Simulation summary

Task: estimate the r2SCAN meta-GGA result for PbB5O7F3 in Cmc21.
Answer: average Pb Bader charge 1.63 e, average B Bader charge 2.45 e, average O Bader charge -1.62 e and average F Bader charge -0.86 e

Q: What does r2SCAN meta-GGA give for Y3MgFe in C2/m (remark: metallic, and in good metals electrons carry most of the heat)?
A: The B/G ratio is 2.18, the longitudinal speed of sound is 3.99 km s⁻¹, the transverse acoustic velocity is 2.13 km s⁻¹, the v_m is 2.38 km s⁻¹, the Debye temperature T_D is 235 K and the minimum lattice thermal conductivity is 0.51 W/(m K).

Task: estimate the r2SCAN+rVV10 result for AuSn4As3 in R3m.
Answer: interband imaginary permittivity ε″ at 0.5 eV 11, interband imaginary permittivity ε″ at 0.75 eV 9.4, interband imaginary permittivity ε″ at 1 eV 20, interband imaginary permittivity ε″ at 1.25 eV 18, interband imaginary permittivity ε″ at 1.5 eV 11 and interband imaginary permittivity ε″ at 2 eV 12

Task: estimate the r2SCAN meta-GGA result for Mg3In2Sn4 in C2/m.
Answer: V/N 24.6 Å³ per atom

Q: What does r2SCAN meta-GGA give for Hf5MoFe4 in P4/mmm?
A: The electronic density of states at the Fermi level N(E_F) is 0.61 per eV per atom.

Q: What does r2SCAN meta-GGA give for La2MgAg4Sn3 in P-4m2?
A: The volume-specific absorption cross-section σ_abs/V of a small sphere in H₂O (400–700 nm) is 17 μm²/μm³ and the volume-specific absorption cross-section σ_abs/V of a small sphere in H₂O (700–1350 nm) is 7.1 μm²/μm³.

Q: What does r2SCAN+U give for Hg3NpSe2Cl6 in C2/m?
A: The average Hg Bader charge is 0.59 e, the average Np Bader charge is 2.35 e, the average Se Bader charge is -0.15 e and the average Cl Bader charge is -0.64 e.

Q: What does r2SCAN meta-GGA give for Rb3SrCd2F9 in P-3m1?
A: The Sr-site V_zz is -3.15 ×10²¹ V/m², the asymmetry parameter of the electric field gradient at Sr is 0.00, the magnitude of e²qQ/h at the Sr site is 23.3 MHz, the highest Sr NQR frequency is 3.88 MHz, the Cd-site V_zz is 0.63 ×10²¹ V/m² and the asymmetry parameter of the electric field gradient at Cd is 0.00.

Q: What does r2SCAN meta-GGA give for Y2RuSn2 in Ibam?
A: The worst-axis ρ_0λ is 39.1 ×10⁻¹⁶ Ω m².

Task: estimate the r2SCAN+U+rVV10 result for RbTiI3 in C2/m.
Answer: largest local spin moment inside an integration sphere 1.72 μB

Task: estimate the HSE06 hybrid DFT result for Na2LaAcTe4 in P2/m.
Answer: calculated E_g^dir 2.12 eV, calculated E_gap with SO coupling 1.85 eV and calculated direct gap E_g,dir with spin-orbit coupling included 1.87 eV

Task: estimate the r2SCAN + SOC result for SrFeN3 in Cmcm.
Answer: magnetocrystalline anisotropy coefficient 0.34 MJ/m³ and magneto-crystalline anisotropy energy E_MCA 0.15 meV per magnetic atom

Task: estimate the r2SCAN+rVV10 result for C24H32CuN8O4S2 in P-1.
Answer: bulk modulus 16 GPa

Task: estimate the r2SCAN meta-GGA result for Ta3C2P in P63/mmc.
Answer: interband imaginary permittivity ε″ at 3 eV 13 and interband imaginary permittivity ε″ at 5 eV 8.9

Task: estimate the HSE06 hybrid DFT result for LaVO3 in P21/c.
Answer: calculated E_g^dir 2.67 eV

Task: estimate the r2SCAN meta-GGA result for HfNi4Si2 in P42/mnm.
Answer: average Hf Bader charge 1.75 e, average Ni Bader charge -0.40 e and average Si Bader charge -0.07 e